a-InGaZnO (In:Ga:Zn = 4:1:1), In atom (neighbours O at 2.10, 2.11, 2.13 and 2.31 Å; H at 1.82 and 2.29 Å; nearest metal In at 3.17 Å; 1.82 Å from the defect) at an O vacancy holding two H (charge 0; as two H on metals; the missing O was bonded to 3 In and 1 Zn; nearest metals In at 2.1 Å, In at 2.1 Å, In at 2.1 Å, In at 3.3 Å and In at 3.8 Å)
functional: r2SCAN meta-GGA
remark: not checked against measurements; a learned potential made the glass; includes a lasting rearrangement of the glass; with the core hole its sign may differ
In 1s binding energy shift without final-state effects, relative to the In average in the defect-free film: 0.16 eV
initial-state indium 1s core-electron binding energy minus that of the same atom without the defect: -0.04 eV